LDA run on AuCu2GeTe4 (space group Ama2) finished: DOS near EF (about ±0.4 eV) = 0.427 states/eV per atom
ωB97X run on CdCN2 (space group R-3m) finished: computed minimum direct band gap = 8.343 eV
SevenNet-l3i5+D3(BJ) (machine-learned potential) run on TiGeO4 (space group I-4m2) finished: bulk modulus B0 = 181 GPa
PBEsol run on Pt1 Ti7 (space group Fm3̄m, #225) (remark: doubtful: the average over energy may be far from the value at the Fermi level itself, and can even change the other way) finished: DOS near EF (about ±0.2 eV) = 1.682 states/eV per atom